* a-InGaZnO4 at a low density of 5.24 g/cm³, O atom (bonded to 2 Ga and 1 Zn; 3.49 Å from the defect) at interstitial H (charge -1; as H on metal; nearest metals Zn at 1.7 Å, Zn at 1.8 Å, Zn at 2.9 Å, In at 3.0 Å and Ga at 3.6 Å): HSE06 on r2SCAN geometries (remark: such values missed their lab check; a learned potential made the glass; usually not the lowest form at this charge; includes a lasting rearrangement of the glass) ¹⁷O quadrupolar coupling constant C_Q 5.23 MHz
* In-Zn-O in the amorphous phase (In:Zn at. ratio 1:3), O atom (bonded to 2 In and 2 Zn; 2.95 Å from the defect) at interstitial H (charge -1; as a hydroxyl; nearest metals Zn at 2.2 Å, In at 2.4 Å, Zn at 2.5 Å, In at 2.6 Å and Zn at 2.6 Å): HSE06 on r2SCAN geometries (remark: such values missed their lab check; a learned potential made the glass; it may ionize in a larger cell; metals trap two of the electrons, and in HSE06 such forms are almost never as stable as charge +1; includes a lasting rearrangement of the glass) ¹⁷O quadrupolar coupling constant C_Q 1.78 MHz
* amorphous In-Zn oxide (In:Zn = 1:2), O atom (bonded to 1 In and 3 Zn; 3.44 Å from the defect) at an O vacancy holding two H (charge +2; as one H on metal and a hydroxyl; the missing O was bonded to 2 In and 2 Zn; nearest metals Zn at 1.9 Å, In at 2.0 Å, In at 2.3 Å, Zn at 3.0 Å and Zn at 3.5 Å): LAK on r2SCAN geometries (remark: such values missed their lab check; a learned potential made the glass; the sign means little, as η is near 1) ¹⁷O quadrupolar coupling constant C_Q -2.49 MHz
* amorphous phase of In-Ga-Zn-O with 2:1:1 cation stoichiometry, O atom (bonded to 3 In and 1 Zn; 2.69 Å from the defect) at interstitial H (charge -1; as H on metal; nearest metals Zn at 1.7 Å, Zn at 1.7 Å, In at 2.5 Å, Ga at 3.0 Å and Zn at 3.2 Å): DFT-r2SCAN (remark: such values missed their lab check; a learned potential made the glass; usually not the lowest form at this charge) ¹⁷O quadrupolar coupling constant C_Q 1.12 MHz, asymmetry ηQ of the quadrupole coupling tensor 0.39
* In-Ga-O in the amorphous phase (In:Ga at. ratio 1:5), O atom (bonded to 2 In and 2 Ga; 3.58 Å from the defect) at an O vacancy holding two H (charge +2; as one H on metal and a hydroxyl; the missing O was bonded to 1 In and 3 Ga; nearest metals Ga at 1.9 Å, Ga at 2.2 Å, Ga at 2.3 Å, In at 2.5 Å and Ga at 3.6 Å): HSE06 on r2SCAN geometries (remark: such values missed their lab check; a learned potential made the glass) ¹⁷O quadrupolar coupling constant C_Q -2.79 MHz
* amorphous In-Ga-Zn oxide (In:Ga:Zn = 1:3:6), O atom (bonded to 3 Ga; 3.25 Å from the defect) at an O vacancy (charge +2; the missing O was bonded to 1 Ga and 3 Zn; nearest metals Zn at 2.2 Å, Ga at 2.5 Å, Zn at 2.6 Å, Zn at 2.7 Å and Zn at 3.4 Å): HSE06 on r2SCAN geometries (remark: such values missed their lab check; a learned potential made the glass; the sign means little, as η is near 1) ¹⁷O quadrupolar coupling constant C_Q 6.03 MHz
* amorphous phase of In-Ga-Zn-O with 1:1:4 cation stoichiometry, O atom (bonded to 1 Ga and 3 Zn; 3.61 Å from the defect) at interstitial H (charge +1; as a hydroxyl; nearest metals In at 2.5 Å, Zn at 2.5 Å, Zn at 2.5 Å, Zn at 2.7 Å and In at 2.8 Å): HSE06 on r2SCAN geometries (remark: such values missed their lab check; a learned potential made the glass; includes a lasting rearrangement of the glass) ¹⁷O quadrupolar coupling constant C_Q -4.50 MHz
* In-Ga-O in the amorphous phase (In:Ga at. ratio 1:1), O atom (bonded to 4 In; 2.80 Å from the defect) at an O vacancy holding two H (charge 0; as two H on metals; the missing O was bonded to 2 In and 1 Ga; nearest metals Ga at 1.9 Å, In at 2.1 Å, In at 2.2 Å, Ga at 3.6 Å and In at 3.7 Å): LAK on r2SCAN geometries (remark: such values missed their lab check; a learned potential made the glass) ¹⁷O quadrupolar coupling constant C_Q -3.19 MHz